Compound	Symmetry	Case	Functional	Remark	Result
α-quartz SiO2	P3221	C on O's site next to interstitial K, charge -1, C1 symmetry, local vibrational mode: the only one, in a phonon gap	r2SCAN meta-GGA	-	mode kinetic energy fraction on the smaller contributor of 2 nearby O atoms 0.02; angle between the c axis and the displacement of the defect C atom 52 deg
corundum (Al2O3)	-	H-Y pair (H_i–Y_Al), charge -1, C3 symmetry, local vibrational mode: the 2nd highest of 2, a bend or wag of H across its bonds to Al and Y, 2-fold degenerate	r2SCAN meta-GGA	-	fractional contribution of the defect's hydrogen atom to the kinetic energy of the mode 0.90
GaN	-	H-Si pair (H_i–Si_Ga), charge 0, Cs symmetry, local vibrational mode: the 9th highest of 11, in a phonon gap	r2SCAN meta-GGA	-	fractional contribution of the defect's silicon atom to the kinetic energy of the mode 0.47; proportion of the vibrational mode's kinetic energy carried by an N neighbour 1.82 Å away from the Si of the defect (greatest share of 3 such neighbours) 0.09; fraction of the mode's kinetic energy on an N atom 1.82 Å from the defect's Si (2nd largest fraction among 3 such atoms) 0.06; kinetic energy distribution (KED) fraction for the 3rd most contributing of 3 N atoms located 1.82 Å from the defect Si 0.05; normalized kinetic energy distribution (KED) weight in the mode for a neighboring N atom 1.94 Å away from the defect's Si 0.05; kinetic energy fraction of the mode localized on a Ga neighbor at 1.93 Å from the defect H 0.03
Si	-	N-As pair (N_i–As_Si), charge 0, Cs symmetry, local vibrational mode: the 2nd highest of 3	r2SCAN meta-GGA	-	fractional contribution of the defect's nitrogen atom to the kinetic energy of the mode 0.52; kinetic energy fraction of the mode localized on a Si neighbor at 1.73 Å from the defect N 0.31; kinetic energy fraction of the mode localized on a Si neighbor at 1.71 Å from the defect N 0.14; angular deviation from ⟨111⟩ of the motion of the nitrogen atom in the defect 19 deg
4H-SiC	-	H-Cl pair (H_i–Cl_C), 4H polytype, charge +1, C1 symmetry, local vibrational mode: the highest of 3, mainly a stretch of Si-H	r2SCAN meta-GGA	-	fractional contribution of the defect's hydrogen atom to the kinetic energy of the mode 0.98; angle between the c axis and the displacement of the defect H atom 69 deg
β-Si3N4	P63/m	C on Si's site next to Ti on Si's site, charge +1, C1 symmetry, local vibrational mode: the 2nd highest of 2	r2SCAN meta-GGA	-	fractional contribution of the defect's carbon atom to the kinetic energy of the mode 0.62; fraction of the mode's kinetic energy on an N atom 1.39 Å from the defect's C (larger fraction of 2 such atoms) 0.14; proportion of the vibrational mode's kinetic energy carried by an N neighbour 1.39 Å away from the C of the defect (lesser share of 2 such neighbours) 0.11; angle between the c axis and the displacement of the defect C atom 56 deg
monoclinic HfO2	P21/c, No. 14	N-N pair (N_i–N_i), charge +4, Ci symmetry, local vibrational mode: the 5th highest of 5, shared by the defect's N and N	r2SCAN meta-GGA	may lie within the host's longitudinal optical band	proportion of the vibrational mode's kinetic energy carried by the other atom of the defect's N pair 0.41; KE(N)/KE(mode) for one of the defect's two N atoms 0.41; fraction of the mode's kinetic energy on an O atom 1.42 Å from the defect's N (larger fraction of 2 such atoms) 0.04; proportion of the vibrational mode's kinetic energy carried by an O neighbour 1.42 Å away from the N of the defect (lesser share of 2 such neighbours) 0.04; fraction of the mode's kinetic energy on an O atom 1.41 Å from the defect's N (larger fraction of 2 such atoms) 0.04; proportion of the vibrational mode's kinetic energy carried by an O neighbour 1.41 Å away from the N of the defect (lesser share of 2 such neighbours) 0.04